ωB97M-V/SMD//B3LYP-D4 with no outer waters run on aqueous conversion of [Co(C2O4)(OH)(H2O)3]⁻ (octahedral, quartet, ligand bound by 2 carboxyl O) to [Co(C2O4)(OH)(H2O)]⁻ (tetrahedral, quartet, ligand bound by 2 carboxyl O), balanced by liquid water; ligand, in any protonation state: oxalate (remark: not checked against measurements) finished: standard Gibbs energy change at 25 °C = 10.3 kJ/mol
PBE0-D3(BJ)/SMD//B3LYP-D4 with no outer waters run on aqueous conversion of [Ti(C2O4)(OH)3(H2O)]⁻ (distorted octahedral, singlet, ligand bound by 2 carboxyl O) to [TiO(C2O4)(OH)(H2O)]⁻ (square pyramidal, singlet, ligand bound by 2 carboxyl O), balanced by liquid water; ligand, in any protonation state: oxalate (remark: not checked against measurements) finished: standard Gibbs energy change at 25 °C = 9.3 kJ/mol
PBE0-D3(BJ)/SMD//B3LYP-D4 with no outer waters run on aqueous conversion of [Zn(NO3)(OH)(H2O)3] (distorted octahedral, singlet, ligand bound by 2 O) to [Zn(NO3)(OH)(H2O)4] (octahedral, singlet, ligand bound by 1 O), balanced by liquid water; ligand, in any protonation state: nitrate (remark: not checked against measurements) finished: standard Gibbs energy change at 25 °C = 8.9 kJ/mol
r2SCAN-D4/SMD//B3LYP-D4 with no outer waters run on aqueous conversion of [Cu(C3H2O4)2(H2O)]³⁻ (T-shaped, singlet, ligand bound by 2 carboxyl O) to [Cu(C3H2O4)2(H2O)]³⁻ (tetrahedral, singlet, ligand bound by 3 carboxyl O), ligand, in any protonation state: malonate (remark: not checked against measurements) finished: standard Gibbs energy change at 25 °C = 3.9 kJ/mol
ωB97M-V/SMD//B3LYP-D4 with 12 explicit outer waters and a learned potential's vibrations run on the aqueous conversion of [Ru(NH2OH)(H2O)5]³⁺ (octahedral, doublet, ligand bound by 1 amine N, protonated at O on N) to [Ru(NH2OH)(H2O)5]³⁺ (octahedral, doublet, ligand bound by 1 O on N, protonated at amine N), ligand, in any protonation state: hydroxylamine (remark: not checked against measurements; unsure by about 10 kJ/mol) finished: standard Gibbs energy change at 25 °C = 4.0 kJ/mol
r2SCAN-D4/SMD//B3LYP-D4 with no outer waters run on aqueous conversion of [Fe(CH3N5)(OH)2(H2O)3]⁺ (distorted octahedral, sextet, ligand bound by 1 ring N, protonated at ring N) to [Fe(CH3N5)(OH)2(H2O)2]⁺ (square pyramidal, sextet, ligand bound by 1 ring N, protonated at ring N), balanced by liquid water; ligand, in any protonation state: 5-aminotetrazolate (remark: not checked against measurements) finished: standard Gibbs energy change at 25 °C = 8.9 kJ/mol
r2SCAN-D4/SMD//B3LYP-D4 with no outer waters run on aqueous conversion of [TiO(C3H2O4)(OH)2]²⁻ (distorted square pyramidal, singlet, ligand bound by 2 carboxyl O) to [Ti(C3H2O4)(OH)4]²⁻ (trigonal bipyramidal, singlet, ligand bound by 1 carboxyl O), balanced by liquid water; ligand, in any protonation state: malonate (remark: not checked against measurements) finished: standard Gibbs energy change at 25 °C = 14.0 kJ/mol
PBE0-D3(BJ)/SMD//B3LYP-D4 with no outer waters run on the aqueous conversion of [Ni(NH3)3(H2O)3]²⁺ (octahedral, triplet) to [Ni(NH3)3(H2O)2]²⁺ (square pyramidal, triplet), balanced by liquid water (remark: not checked against measurements) finished: standard Gibbs energy change at 25 °C = 17.6 kJ/mol